Formula, Space group, Case, Method, Remark, Result
amorphous In-Ga oxide (In:Ga = 1:1), -, "O atom (of a hydroxyl; neighbours In at 2.12 Å (which has 6 O), In at 2.12 Å (5 O), In at 2.64 Å (6 O); H at 0.972 Å; 0.97 Å from the defect) at two interstitial H from a split H2 (charge 0; as one H on metal and a hydroxyl; the metals nearest to either H are In at 1.8 Å, Ga at 2.3 Å, In at 2.7 Å, In at 2.7 Å and In at 2.8 Å)", LAK ΔSCF on r2SCAN geometries, a learned potential made the glass, O 1s core-level shift (CLS) from the mean O binding energy in the pristine film 1.38 eV
anatase TiO₂(001) hydroxylated to 4.7 terminal OH groups/nm², -, "O atom (in Cl2HOTi; bonded to H and Ti, and to Ti of the surface) of the adsorbed product of the step O-TiCl3* + H2O → O-TiCl2(OH)* + HCl (earlier: TiCl4 binds at O-H and loses Cl as HCl), coverage 0.78 per nm²", HSE06 ΔSCF on r2SCAN+rVV10 geometries, not checked against measurements; the real surface's full reconstruction is left out; the product may have lower forms, ΔEB(O 1s) relative to O bound to 2 H in H₂O(g) -2.44 eV
amorphous Ga-Zn-O with Ga:Zn = 1:1, -, "O atom (of a hydroxyl; neighbours Ga at 1.87 Å (which has 4 O), Zn at 2.00 Å (4 O); H at 0.966 Å; 0.97 Å from the defect) at interstitial H (charge +1; as a hydroxyl; nearest metals Ga at 2.4 Å, Zn at 2.6 Å, Ga at 3.2 Å, Zn at 3.4 Å and Zn at 3.6 Å)", LAK ΔSCF on r2SCAN geometries, "a learned potential made the glass; includes a lasting rearrangement of the glass; without the cell's charged background, about 0.2 eV higher per unit of positive charge", O 1s core-level shift (CLS) from the mean O binding energy in the pristine film 1.68 eV
amorphous Al2O3 on amorphous InGaZn4O7, -, O atom (bonded to 2 Zn at 1.89 to 1.93 Å and 1 In at 2.01 Å; 6.0 Å from the defect's centre; 6.3 Å into the amorphous InGaZn4O7 from the interface) at N on O's site with added H (charge +5; spin moment 1 μB; 6.7 Å into the amorphous InGaZn4O7 from the interface) in a stack, PBEsol ΔSCF on HSE06 geometries, atoms' shifts narrowly missed their lab check; one small model of the interface; the mean of any spin-split line; includes a wider rearrangement of the stack; an unsure alignment; atoms move off their sites, O 1s XPS peak shift toward higher binding energy from the average position inside the amorphous InGaZn₄O₇ before the defect is introduced 0.04 eV
amorphous In-Ga-Zn oxide (In:Ga:Zn = 1:2:1), -, "O atom (neighbours Ga at 1.79 Å (which has 4 O), Ga at 1.92 Å (4 O), In at 2.10 Å (6 O); 3.71 Å from the defect) at an O vacancy holding one H (charge -1; as H on metal; the missing O was bonded to 1 In and 2 Ga; nearest metals Ga at 1.9 Å, Ga at 1.9 Å, Zn at 3.0 Å, Ga at 3.1 Å and Ga at 3.2 Å)", HSE06 ΔSCF on r2SCAN geometries, "not checked against measurements; a learned potential made the glass; it may ionize in a larger cell; metals trap two of the electrons, and in HSE06 such forms are almost never as stable as charge +1; includes a lasting rearrangement of the glass; without the cell's charged background, about 0.2 eV higher per unit of positive charge", O 1s core-level shift (CLS) from the mean O binding energy in the pristine film -0.45 eV
amorphous In-Ga-Zn oxide (In:Ga:Zn = 2:3:1), -, "O atom (neighbours Ga at 1.89 Å (which has 4 O), In at 2.08 Å (6 O), In at 2.12 Å (6 O); 3.74 Å from the defect) at interstitial H (charge -1; as H on metal; nearest metals Ga at 1.9 Å, Ga at 2.0 Å, In at 2.0 Å, Zn at 2.6 Å and In at 3.3 Å)", r2SCAN ΔSCF, "not checked against measurements; a learned potential made the glass; usually not the lowest form at this charge; without the cell's charged background, about 0.2 eV higher per unit of positive charge", O 1s core-level shift (CLS) from the mean O binding energy in the pristine film -0.05 eV
amorphous In2O3, -, "O atom (of a hydroxyl; neighbours In at 2.17 Å (which has 6 O), In at 2.21 Å (5 O), In at 2.38 Å (6 O); H at 0.971 Å; 0.97 Å from the defect) at interstitial H (charge +1; as a hydroxyl; nearest metals In at 2.7 Å, In at 2.7 Å, In at 2.7 Å, In at 3.2 Å and In at 3.8 Å)", LAK ΔSCF on r2SCAN geometries, "a learned potential made the glass; the structure isn't a minimum in HSE06; without the cell's charged background, about 0.2 eV higher per unit of positive charge", O 1s core-level shift (CLS) from the mean O binding energy in the pristine film 2.20 eV
amorphous In-Zn-O with In:Zn = 1:3, -, "O atom (of a hydroxyl; neighbours Zn at 1.99 Å (which has 4 O), Zn at 1.99 Å (4 O), Zn at 1.99 Å (4 O); H at 1.033 Å; 1.03 Å from the defect) at interstitial H (charge +1; as a hydroxyl; nearest metals Zn at 2.4 Å, Zn at 2.4 Å, Zn at 2.5 Å, Zn at 2.5 Å and In at 3.0 Å)", r2SCAN ΔSCF, "a learned potential made the glass; includes a lasting rearrangement of the glass; without the cell's charged background, about 0.2 eV higher per unit of positive charge", O 1s core-level shift (CLS) from the mean O binding energy in the pristine film 0.96 eV
amorphous In-Ga-Zn oxide (In:Ga:Zn = 2:1:3), -, "O atom (of a hydroxyl; neighbours Zn at 1.93 Å (which has 4 O), Zn at 2.08 Å (5 O), Zn at 2.14 Å (5 O); H at 0.976 Å; 0.98 Å from the defect) at interstitial H (charge -1; as a hydroxyl; nearest metals Zn at 2.3 Å, Zn at 2.4 Å, Zn at 2.5 Å, Zn at 2.6 Å and In at 2.8 Å)", LAK ΔSCF on r2SCAN geometries, "a learned potential made the glass; metals trap two of the electrons, and in HSE06 such forms are almost never as stable as charge +1; includes a lasting rearrangement of the glass; without the cell's charged background, about 0.2 eV higher per unit of positive charge", O 1s core-level shift (CLS) from the mean O binding energy in the pristine film 1.27 eV
α-cristobalite SiO₂ (101) with silanol number αOH = 4.9 nm⁻² (single silanols), -, "O atom (in C5H5MgO3; bonded to 2 O) of the adsorbed product of the step O-Mg(C5H5)* + O3 → O-Mg(C5H5O3)* (earlier: MgCp2 binds at O-H and loses Cp as CpH), coverage 0.61 per nm²", HSE06 ΔSCF on r2SCAN+rVV10 geometries, "not checked against measurements; the product may have lower forms; less sure, as electrons probably drifted into a level that the hole pulls down", ΔBE(O 1s) relative to the O atom bonded to 2 O atoms in O₃(g) -7.88 eV
rutile GeO₂, -, "V(O)-Sb(Ge) pair, charge +1, atom: O with 2 Ge at 1.86 Å and 1 Sb at 2.03 Å, 2.0 Å from the defect", HSE06 ΔSCF on r2SCAN geometries, such values missed their lab check, ΔEB(O 1s) relative to the perfect crystal 0.21 eV
amorphous Ga2O3, -, "O atom (neighbours Ga at 1.83 Å (which has 4 O), Ga at 1.85 Å (4 O); 3.94 Å from the defect) at an O vacancy holding one H (charge -1; as H on metal; the missing O was bonded to 3 Ga; nearest metals Ga at 1.4 Å, Ga at 1.7 Å, Ga at 2.1 Å, Ga at 3.1 Å and Ga at 3.5 Å)", HSE06 ΔSCF on r2SCAN geometries, "not checked against measurements; a learned potential made the glass; metals trap two of the electrons; without the cell's charged background, about 0.2 eV higher per unit of positive charge", O 1s core-level shift (CLS) from the mean O binding energy in the pristine film -0.52 eV
Al₂O₃/In₀.₅Ga₀.₅As(001) with the substrate ending in a cation plane, -, O atom (bonded to 2 Al at 1.71 to 2.11 Å and 1 Ga at 1.88 Å; 1.4 Å from the defect's centre; 0.8 Å into the amorphous Al2O3 from the interface) at an O vacancy (charge 0; at the interface) in a stack, PBEsol ΔSCF on HSE06 geometries, atoms' shifts narrowly missed their lab check; one small model of the interface; the alloy is an ordered stand-in; includes a wider rearrangement of the stack; its carriers may lie in a trap of the stack's own; atoms move off their sites, "change in the same atom's O 1s binding energy on introducing the defect 0.15 eV; initial-state O 1s binding energy shift relative to the same atom in the defect-free structure 0.83 eV; O 1s ΔBE, final-state part (with defect minus without, same atom) -0.68 eV"
amorphous Al₂O₃ surface at a coverage of 7.2 F atoms per nm², -, "O atom (bonded to H and C; donating an H bond to O) of intact adsorbed hexafluoroacetylacetone (enol), coverage 0.90 per nm²", HSE06 ΔSCF on r2SCAN+rVV10 geometries, "not checked against measurements; one small patch, and a learned potential made the glass; the surface is metastable, as it has a lower form", O 1s BE shift vs. O bound to H and C in Hhfac vapor 0.19 eV
pristine tantalum (110) substrate, -, "O atom (bonded to 3 Ta of the surface; one of 2 alike) of reacted O2 (split into 2 × O (on Ta)), coverage 0.81 per nm²", r2SCAN ΔSCF on r2SCAN+rVV10 geometries, not checked against measurements; other products may be lower, "XPS chemical shift of O 1s vs. O bonded to 2 H in H₂O(g) (adsorbate-free surface work function added) -4.42 eV; initial-state O 1s binding energy shift (vs. O bound to 2 H in gaseous H₂O, work function of the adsorbate-free surface added) 1.34 eV; final-state (FS) term of the O 1s CLS (ref. O bound to 2 H in H₂O gas, adsorbate-free surface WF added) -5.76 eV"
amorphous In-Ga-O with In:Ga = 1:2, -, "O atom (neighbours Ga at 1.84 Å (which has 5 O), Ga at 1.90 Å (5 O), In at 2.12 Å (6 O)), defect-free, quenched sample 4", LAK ΔSCF on r2SCAN geometries, not checked against measurements; a learned potential made the glass, O 1s core-level shift (CLS) from the mean O binding energy in the pristine film -0.27 eV
amorphous Ga-Zn-O with Ga:Zn = 5:1, -, "O atom (neighbours Ga at 1.85 Å (which has 5 O), Ga at 1.90 Å (3 O), Zn at 1.97 Å (5 O); 3.24 Å from the defect) at an O vacancy (charge 0; the missing O was bonded to 3 Ga; nearest metals Ga at 1.5 Å, Ga at 1.7 Å, Ga at 2.9 Å, Ga at 3.0 Å and Zn at 3.5 Å)", HSE06 ΔSCF on r2SCAN geometries, not checked against measurements; a learned potential made the glass, O 1s core-level shift (CLS) from the mean O binding energy in the pristine film -0.69 eV
HfSiO4, I41/amd, "Si on Hf's site next to interstitial H, charge -1, atom: O with 1 Si at 1.58 Å and 1 Hf at 2.06 Å, 1.8 Å from the defect", r2SCAN ΔSCF, such values missed their lab check, ΔEB(O 1s) relative to the perfect crystal -1.64 eV; initial-state O 1s binding-energy shift with respect to the pristine crystal -1.66 eV; final-state term of the O 1s CLS (referenced to the defect-free bulk) 0.02 eV
"aminated monoclinic HfO2(001), with 3.8 bridging NH2 and 3.8 bridging OH per nm²", -, "O atom (bonded to C, and to Hf of the surface; accepting an H bond from N) of intact adsorbed CO2, coverage 0.95 per nm²", HSE06 ΔSCF on r2SCAN+rVV10 geometries, "not checked against measurements; the surface is metastable, as it has a lower form; at best metastable, as a reacted form is lower", "EB(O 1s) − EB(O 1s, O bonded to C in CO₂ gas) -5.58 eV"
C-type Sc₂O₃, -, "V(O)-Al(Sc) pair, charge 0, on the Sc site with 6 O at 2.12 Å, atom: O with 1 Al at 1.97 Å and 3 Sc at 2.10 to 2.16 Å, 2.0 Å from the defect", r2SCAN ΔSCF, such values missed their lab check, ΔEB(O 1s) relative to the perfect crystal -0.05 eV; initial-state O 1s binding-energy shift with respect to the pristine crystal -0.08 eV; final-state term of the O 1s CLS (referenced to the defect-free bulk) 0.03 eV
amorphous Ga-Zn-O with Ga:Zn = 1:5, -, "O atom (of a hydroxyl; neighbours Zn at 1.99 Å (which has 4 O), Zn at 2.00 Å (5 O), Zn at 2.07 Å (5 O); H at 1.008 Å; 1.01 Å from the defect) at interstitial H (charge +1; as a hydroxyl; nearest metals Zn at 2.4 Å, Zn at 2.5 Å, Zn at 2.5 Å, Zn at 2.6 Å and Zn at 2.8 Å)", HSE06 ΔSCF on r2SCAN geometries, "a learned potential made the glass; includes a lasting rearrangement of the glass; without the cell's charged background, about 0.2 eV higher per unit of positive charge", O 1s core-level shift (CLS) from the mean O binding energy in the pristine film 0.50 eV
HfZrO₄, Pc, "Ta(Hf)-Al(Zr) pair, polar orthorhombic phase, Hf and Zr in alternate (001) planes, charge 0, atom: O with 1 Ta at 1.94 Å, 1 Zr at 2.06 Å and 1 Hf at 2.17 Å, 1.9 Å from the defect", HSE06 ΔSCF on r2SCAN geometries, such values missed their lab check, O 1s binding energy shift with respect to the corresponding site in the pristine bulk -0.17 eV; O 1s BE shift referenced to the mean over O sites in the pristine host 0.06 eV
amorphous Ga-Zn oxide (Ga:Zn = 2:1), -, "O atom (neighbours Zn at 1.83 Å (which has 3 O), Zn at 1.87 Å (4 O), Zn at 1.89 Å (4 O)), defect-free, quenched sample 6", HSE06 ΔSCF on r2SCAN geometries, not checked against measurements; a learned potential made the glass, O 1s core-level shift (CLS) from the mean O binding energy in the pristine film -1.14 eV
amorphous In-Zn-O with In:Zn = 5:1, -, "O atom (neighbours Zn at 1.98 Å (which has 4 O), In at 2.11 Å (5 O), In at 2.22 Å (6 O), In at 2.26 Å (4 O); 2.67 Å from the defect) at an O vacancy holding one H (charge +1; as H on metal; the missing O was bonded to 4 In; nearest metals In at 2.0 Å, In at 2.4 Å, In at 2.4 Å, In at 2.9 Å and In at 3.4 Å)", HSE06 ΔSCF on r2SCAN geometries, "not checked against measurements; a learned potential made the glass; without the cell's charged background, about 0.2 eV higher per unit of positive charge", O 1s core-level shift (CLS) from the mean O binding energy in the pristine film 0.67 eV
cubic Y₂O₃, Ia-3, "Zr(Y)-Si(Y) pair, charge -2, on the Y site with 6 O at 2.25 to 2.33 Å and the Y site with 6 O at 2.28 Å, atom: O with 1 Zr at 1.95 Å and 2 Y at 2.19 to 2.35 Å, 2.0 Å from the defect", PBEsol ΔSCF on r2SCAN geometries, such values missed their lab check, ΔEB(O 1s) relative to the perfect crystal -1.04 eV
amorphous InGaZnO4 with 6.9 OH per nm², -, "O atom (in C2H6GaO; bonded to H and Ga, and to Ga of the surface; donating an H bond to O) of the adsorbed product of the step O-GaEt2* + H2O → O-GaEt(OH)* + C2H6 (earlier: GaEt3 binds at O-H and loses Et as C2H6), coverage 0.86 per nm²", HSE06 ΔSCF on r2SCAN+rVV10 geometries, "not checked against measurements; one small patch, and a learned potential made the glass; the surface is metastable, as it has a lower form; the product may have lower forms", ΔEB(O 1s) relative to O bound to 2 H in H₂O(g) -3.60 eV
HfO₂ layer on the (001) surface of silicon, -, O atom (bonded to 3 Hf at 2.02 to 2.07 Å; 3.2 Å from the defect's centre; 3.6 Å into the amorphous HfO2 from the interface) at a Si dangling bond (backed by two Si and one O) with added NH2 (charge 0; 0.4 Å into the amorphous HfO2 from the interface) in a stack, HSE06 ΔSCF, atoms' shifts narrowly missed their lab check; one small model of the interface, change in the same atom's O 1s binding energy on introducing the defect -0.11 eV
pristine hexagonal La₂O₃(0001), -, "O atom (bonded to H and C, and to 2 La of the surface) of intact adsorbed HCOOH, coverage 0.83 per nm²", PBEsol ΔSCF on r2SCAN+rVV10 geometries, "not checked against measurements; at best metastable, as a reacted form is lower; a bond of the surface opens; a little less sure, as it converged slowly", O 1s CLS vs. gaseous HCOOH (O site bonded to H and C) -3.73 eV
amorphous In-Ga-O with In:Ga = 3:1, -, "O atom (neighbours Ga at 1.86 Å (which has 5 O), Ga at 1.92 Å (5 O), In at 2.24 Å (5 O)), defect-free, quenched sample 6", r2SCAN ΔSCF, not checked against measurements; a learned potential made the glass, O 1s core-level shift (CLS) from the mean O binding energy in the pristine film 0.05 eV
non-crystalline HfO₂ layer over a non-crystalline InGaZn₄O₇ underlayer, -, "O atom (bonded to 1 H at 0.99 Å, 1 Zn at 2.05 Å and 1 In at 2.15 Å; bonded to the added H; 3.4 Å into the amorphous InGaZn4O7 from the interface) at an O vacancy with added NH (charge +6; 1.6 Å into the amorphous InGaZn4O7 from the interface) in a stack", HSE06 ΔSCF, atoms' shifts narrowly missed their lab check; one small model of the interface; includes a wider rearrangement of the stack; an unsure alignment; atoms move off their sites; the passivant doesn't stay bonded at the defect, change in the same atom's O 1s binding energy on introducing the defect 1.27 eV
amorphous InGaZnO₄ with an amorphous SiO₂ overlayer (model #2), -, "O atom (bonded to 1 O at 1.44 Å, 1 Ga at 1.92 Å and 1 In at 2.34 Å; 3.2 Å from the defect's centre; 2.3 Å into the amorphous InGaZnO4 from the interface) at a Ga vacancy with added H (charge 0; 1.3 Å into the amorphous InGaZnO4 from the interface) in a stack", r2SCAN ΔSCF on HSE06 geometries, atoms' shifts narrowly missed their lab check; one small model of the interface; includes a wider rearrangement of the stack; atoms move off their sites, change in the same atom's O 1s binding energy on introducing the defect 1.08 eV
clean C54-TiSi₂(001) slab, -, "O atom (bonded to C, and to Ti of the surface) of intact adsorbed Mo(CO)6, coverage 0.64 per nm²", r2SCAN ΔSCF on r2SCAN+rVV10 geometries, "not checked against measurements; the thin slab distorts; the surface is metastable, as it has a lower form; at best metastable, as a reacted form is lower", "core-level shift (CLS) of O 1s, after addition of the surface's pre-adsorption work function, with respect to O bound to C in the free hexacarbonylmolybdenum(0) molecule -3.65 eV; initial-state part of the O 1s shift (relative to O bonded to C in gaseous hexacarbonylmolybdenum, after adding the adsorbate-free surface's work function) -1.06 eV; final-state (screening) part of the O 1s shift (relative to O bonded to C in gaseous hexacarbonylmolybdenum, after adding the adsorbate-free surface's work function) -2.59 eV"